HSE06-D3(BJ)//r2SCAN+rVV10 predicts that the reaction O-H* + RuCpEt(CO)2 → O-RuEt(CO)2* + CpH (RuCpEt(CO)2 = dicarbonyl(cyclopentadienyl)(ethyl)ruthenium) on a-Ta2O5 with an OH site density of 4.7 sites/nm² (1.27 nm² cell) (remark: r2SCAN+rVV10 missed its lab check on barriers; one patch of a glass that a learned potential made; the slab has a lower form) has a ΔE‡ (from the adsorbed state) of 1.61 eV and an E_TS − E(separated reactants) of 0.28 eV.